crystal  symmetry  case  measured  method  remark  calculated E_gap [eV]
FeMg4STe4  I-4, no. 82  -  -  PBEsol+DMFT  doubtful: the run may have ended in a false, metastable or unconverged electronic or spin state  1.57
CuIn5S4Se4  P-42m  -  CuIn5S4Se4 (phase not stated): band gap 1.3 eV (film, spray pyrolysis)  OFR2  -  0.45
ytterbium tantalate (YbTaO4)  I4_1/amd, no. 141  -  -  DFT-HSE06  4f levels left out  5.99
C2CaCdO6  R-3, no. 148  at the lattice parameters of CaMgC2O6  -  DD-r2SCANH  -  8.24